Simulation summary

Formula, Space group, Case, Functional, E_vac − EF [eV]
Hf1 Sb1 Te4, C2/m, "sheet, 1-layer", r2SCAN+rVV10, 5.37
Nb5Ru6Pd, Immm, "(001) surface, 19.1 Å film", r2SCAN+SOC, 4.59
intermetallic TaMn(110) surface, Pm3̄m, film thickness 8.6 Å, HISS, 4.87
intermetallic Ca₂Ag₃In₂(001) surface, C2/m, film thickness 6.5 Å, r2SCAN meta-GGA, 3.58
scandium copper zinc silicide (Sc₃CuZn₃Si₂), P6̄2m, "(101̄0)-oriented surface, film thickness 11.1 Å", r2SCAN meta-GGA, 3.44
intermetallic FeRhPdZn(110) surface, F4̄3m, film thickness 4.2 Å, r2SCAN meta-GGA, 4.63
intermetallic SrMg₅In₆, -, "(010) film, ~7 Å thick ({110} of the parent tetragonal lattice)", r2SCAN meta-GGA, 3.85
cadmium mercury oxide (Cd₂HgO₃), R3̄m, "(101̄0)-oriented surface, film thickness 4.9 Å", r2SCAN+D4, 5.00